We ran revPBE on a two-dimensional crystal of lead diiodide and found that its electron affinity is 3.64 eV.